Formula & Space group & System & Method & Remark & Result & observed \\
\hline
H$_{3}$OBr & - & freestanding sheet & r2SCAN & doubtful & ionization potential (IP) 8.03 eV & - \\
1T-SiTe$_{2}$ & P-3m1 & cadmium replacing silicon (Cd$_\text{Si}$), 1 of 9 replaced & rVV10 & doubtful & average DOS within approximately ±0.4 eV of the Fermi level 0.529 states/eV per atom & - \\
Mo$_{2}$Ru$_{3}$Co$_{3}$ & P-6m2 & - & HSE06 & - & average DOS within approximately ±0.4 eV of the Fermi level 0.452 states/eV per atom & - \\
Ti2ZrMoSeS7 & Cm & - & r2SCAN & doubtful: it includes the strain energy of another functional's geometry & energy of mixing ΔE$_{mix}$ (reference states: Ti$_{2}$ZrMoSe$_{8}$ and Ti$_{2}$ZrMoS$_{8}$, both in space group C2/m) -1.625 meV per atom & - \\
Nb$_{2}$Ir$_{2}$In & P4/mbm & (1 0 0) facet, 3.8 Å thick film & BEEF-vdW & - & average DOS within approximately ±0.2 eV of the Fermi level 1.015 states/eV per atom & - \\
cubic BaSnO$_{3}$ & Pm-3m & - & rigid-ion Morse (force field) & - & Hill shear modulus 92.23 GPa; Hill-averaged Young's modulus 230.7 GPa; C11 267.3 GPa; C12 97.52 GPa; C44 97.49 GPa; Poisson's ratio (Voigt–Reuss–Hill average) 0.251 & shear modulus 99.9 GPa (cubic, ceramic), Young's modulus 244 GPa (cubic, ceramic, 298 K, about 95% dense), Poisson's ratio 0.22 (cubic, ceramic) \\
NbPt9Ga2 & P4/mmm & Si substituting for Ga, 1 in 4 & r2SCAN+SOC & doubtful: it includes the strain energy of another functional's geometry & ΔE$_{sub}$ 0.35 eV & - \\
Mg$_{3}$Cd$_{3}$S$_{2}$Se$_{4}$ & P3m1 & arsenic replacing sulfur (As$_\text{S}$) (next to 4 Mg), 1 of 8 replaced & r2SCAN & - & total spin moment m$_{s}$ of the cell 1 Bohr magnetons; highest spin moment of any atom 0.417 Bohr magnetons & - \\